Compound  Symmetry  Functional  Remark  Result
Ca3Al2As4  C2/c, #15  DFT-LDA  doubtful: it includes the strain energy of another functional's geometry  energy of formation -1.0 eV per atom
Cd2HgS2Te  P3m1, #156  M11  -  calculated smallest direct gap 4.255 eV